r2SCAN+rVV10 predicts that a slab model of the cubic HfO2 (111) surface (Fm-3m, free-standing, 5 cation layers) (at -3% biaxial strain, bare, held to its symmetry) (remark: not checked against measurements; keeps its phase only while its symmetry is held) has an in-plane surface stress τ in the direction of the 6.91 Å cell vector (positive in tension) of 6.39 N/m, a tension-positive surface stress at right angles to the cell's 6.91 Å side of 6.38 N/m and a magnitude of the surface stress fxy (x along the 6.91 Å cell edge) of 0.01 N/m.